DFT results

According to LAK on r2SCAN geometries, an O atom (bonded to 1 In, 1 Ga and 1 Zn at 1.87 to 2.05 Å) in InGaZnO4 in a low-density amorphous state at 5.53 g/cm³ (non-defective cell, melt-quench realization 1) (remark: such values missed their lab check; a learned potential made the glass) has an oxygen-17 quadrupolar coupling C_Q of -2.05 MHz.